DFT results

rhombohedral BaReO₃ (barium rhenium oxide) (No. 166), at a (111) biaxial strain of +1.5%, indices referred to the ordered structure's axes
functional: PBE+U
near-Fermi-level density of states (DOS, window half-width ≈ 0.4 eV): 0.591 states/eV per atom

monoclinic hafnium(IV) oxide (No. 14), (010) surface plane, 7.7 Å thin film
functional: HSE06@PBE
E_vac − E_VBM: 4.91 eV